Calculated properties

r2SCAN+rVV10 predicts that O-covered Ag(111) at a coverage of 20.8 O atoms/nm², starting from the clean surface (periodic surface cell, 0.86 nm² in area) (remark: a rebuilt layer, which a real surface needn't reach; from a provisional projection; the slab may be too thin) has an initial mean ICOHP of intact Ag–Ag backbonds, surface Ag later bonded to 2 added O of -0.60 eV and a back-bond strength as mean ICOHP after modification, intact Ag–Ag bonds of surface Ag bonded to 2 added O of -0.35 eV.